Simulation summary

We ran SevenNet-l3i5+D3(BJ) (machine-learned potential) on B2 O12 Rb3 Ta3 (P-62m) and found that its K_0 is 159 GPa.
We ran PBEsol on the (010) facet of P2 S1 Si2 (Cmc21) (6.3 Å thick layer) and found that its IP is 5.01 eV.
When the (110) facet of Na2 P1 S3 (C2/m) (11.1 Å thick layer) is calculated with PBE (remark: doubtful: it includes the strain energy of another functional's geometry), the surface energy γ is 0.15 J/m^2.
We ran PBEsol on a Sb dopant on a S site (Sb_S) (next to 3 Hg and 1 Zn) in ordered Cd0.25Hg0.25Zn0.5S (R3m) (sublattice concentration 1/16) and found that its a-axis length is 3.950 angstrom, its c-axis lattice parameter is 39.94 angstrom, its mean dopant–neighbour distance over the 4 closest atoms is 2.629 angstrom and its relative change in volume per atom is 1.922 %.
We ran PBE+D3(BJ) on the (0001) facet of hexagonal close-packed zinc (12.3 Å thick layer) and found that its average DOS within approximately ±0.2 eV of the Fermi level is 0.162 states/eV per atom.
We ran PBE on cadmium metastannate (R32) and found that its effective mass of electrons is 0.14 m_e.
We ran HSEsol on an As dopant on a Te site (As_Te) in antifluorite lithium telluride (25% As doping) and found that its calculated largest energy gap near the Fermi level is 2.489 eV and its calculated energy gap between occupied and unoccupied states is 0.000 eV.
When a neutral P vacancy (V_P) in ordered AlAs0.25Sb0.5P0.25 (Pm) (vs. pure elements, 32 atoms/cell) is calculated with r2SCAN, the defect formation enthalpy ΔH_f is 4.11 eV.
We ran PBEsol on the (010) facet of ordered W0.5Mo0.5Ge0.5Si1.5 (Amm2) (9.1 Å thick layer) and found that its work function is 4.38 eV.
When ordered Ga0.6Al0.4As0.2Sb0.8 (Cm) is calculated with PBEsol, the m_h* (harmonic average over directions) is 0.088 m_e.
When an As dopant on a Se site (As_Se) (site 2 of 2) in ordered InTe0.25Se0.5S0.25 (P3m1) (25% As doping) is calculated with PBE+D3 (remark: doubtful), the net spin magnetization integrated over the cell is 0.000 μB and the maximum local spin moment is 0.000 μB.
When CuAl2-type Ta2Ni is calculated with AM05, the average DOS within approximately ±0.4 eV of the Fermi level is 0.920 states/eV per atom.
We ran HSE06 on Cl3 K2 Na1 (P-3m1) (biaxial ε_∥ = -1.2% in (0001) ∥ {111}_cubic) and found that its calculated largest energy gap near the Fermi level is 6.351 eV and its calculated energy gap between occupied and unoccupied states is 6.351 eV.
When the (11-20) surface of Si2GeSn (P3m1) (6.1 Å film, hydrogen-capped) is calculated with r2SCAN, the electron affinity χ is 3.12 eV.
When the (11-20) surface of RhCo (P-6m2) (4.0 Å film) is calculated with RPBE (remark: doubtful: it includes the strain energy of another functional's geometry), the surface energy γ is 2.28 J/m^2.
We ran r²SCAN+D3(BJ)-ATM on a N dopant on an O site (N_O) (4-fold site) in Na4 O8 S1 Se1 (F222) (sublattice concentration 1/16) (remark: doubtful: it includes the strain energy of another functional's geometry) and found that its substitution energy E_sub is 4.81 eV.
When Sb substituting for Si in 3C-SiC (F-43m) (1 in 16) is calculated with PBEsol (remark: doubtful), the substitution energy E_sub is 3.82 eV.
We ran PBEsol on a neutral H vacancy in LiH (Fm-3m) (54-atom cell, Li-rich) and found that its defect formation enthalpy ΔH_f is 0.57 eV.
We ran MACE-MPA-0 (machine-learned potential) on a neutral Ga vacancy (site 2 of 5) in Ga5AlN6 (Cm) (36-atom cell, from the pure elements) and found that its defect formation enthalpy ΔH_f is 6.11 eV.
We ran PBE on GeHf3Si2N8 (Pm) and found that its calculated band gap is 2.09 eV.
We ran PET-OMat-S (machine-learned potential) on C1 N3 Nb2 Ti2 (I4/mmm) and found that its VRH shear modulus G is 153.0 GPa, its VRH Young's modulus is 387.3 GPa, its highest phonon frequency at q = 0 for the cell used in the calculation is 624.1 cm⁻¹ and its ΔH_mix relative to TiNbN2 (P4/mmm) and TiNbC2 (P4/mmm) is -32.76 meV/atom.
When zinc-blende Sn0.5Ge0.5 is calculated with r2SCAN, the average DOS within approximately ±0.4 eV of the Fermi level is 0.034 states/eV per atom, the VRH shear modulus G is 35.98 GPa, the VRH Young's modulus is 88.51 GPa, the elastic stiffness c11 is 88.90 GPa, the elastic stiffness c12 is 37.49 GPa and the elastic stiffness c44 is 45.07 GPa.
When a Sn dopant on an As site (Sn_As) in As1 Rh2 (Fm-3m) (sublattice concentration 1/8) is calculated with r²SCAN+rVV10 (remark: doubtful: it includes the strain energy of another functional's geometry), the substitution energy E_sub is 1.03 eV.
We ran LDA on the (100) surface of MoAs2 (C2/m) (7.9 Å film) and found that its work function is 4.77 eV.